Computed values

Compound	Space group	Case	Functional	Result
iron platinum fluoride FePtF6	P-31c	-	r2SCAN	crystallographic density Dx 6.113 g/cm3; mean nearest-neighbour (NN) spacing 1.960 Å; unit-cell parameter a 4.947 Å; length of lattice vector c 9.355 Å; ⟨dNN⟩ (Fe site, 6-fold coordination) 1.951 Å
CuGaN2Se6	P-31c	-	r²SCAN+D3(BJ)	crystallographic density Dx 5.655 g/cm3; mean nearest-neighbour (NN) spacing 2.005 Å; unit-cell parameter a 5.843 Å; length of lattice vector c 12.62 Å; ⟨dNN⟩ (N site, 4-fold coordination) 2.083 Å
Ir-Ni-Sn compound Ir2NiSn	P4/mmm	-	PBEsol	crystallographic density Dx 16.11 g/cm3; mean nearest-neighbour (NN) spacing 2.717 Å; unit-cell parameter a 3.927 Å; length of lattice vector c 3.756 Å; ⟨dNN⟩ (Ir site, 12-fold coordination) 2.737 Å
tin hafnium lead oxide Sn2HfPbO6	R3	-	r²SCAN+rVV10	crystallographic density Dx 6.862 g/cm3; mean nearest-neighbour (NN) spacing 2.103 Å; unit-cell parameter a 5.431 Å; length of lattice vector c 20.44 Å; ⟨dNN⟩ (Pb site, 6-fold coordination) 2.183 Å
Zr-Ti-Mn-Co compound ZrTiMn2Co2	Pc	-	PBEsol	crystallographic density Dx 7.954 g/cm3; mean nearest-neighbour (NN) spacing 2.455 Å; unit-cell parameter a 4.788 Å; unit cell dimension b 4.798 Å; length of lattice vector c 8.017 Å; conventional-cell β 123.7 deg
Au4Li3	Immm	-	r2SCAN	crystallographic density Dx 12.35 g/cm3; mean nearest-neighbour (NN) spacing 2.715 Å; unit-cell parameter a 2.831 Å; unit cell dimension b 3.775 Å; length of lattice vector c 20.35 Å; ⟨dNN⟩ (Li site, 12-fold coordination) 2.800 Å
ordered Al0.5Ga0.5N	R-3m	-	r2SCAN	crystallographic density Dx 5.868 g/cm3; mean nearest-neighbour (NN) spacing 2.052 Å; unit-cell parameter a 2.922 Å; length of lattice vector c 14.32 Å; ⟨dNN⟩ (Al site, 6-fold coordination) 2.037 Å
Co2Pt3Pd2	C2/m	spins alternating (010) planes	PBEsol	crystallographic density Dx 15.74 g/cm3; mean nearest-neighbour (NN) spacing 2.631 Å